Computed values

compound & system & functional & remark & isotropic 73Ge hyperfine splitting constant of the atom bearing the most spin density, in the 0 charge state [MHz] \\
\hline
H interstitial near the interface between HfO2/SiO2 and Si0.75Ge0.25(001) strained to Si & 0.3 Å into the amorphous SiO2 from interface 4, the lower (001) face of Si0.75Ge0.25 against SiO2, bonded to 1 O at charge +1, bonded to 1 Si at charge -1 & HSE & one site in one model; its rebonding leaves an atom further out short of a bond; this method missed its lab check & -129.4 \\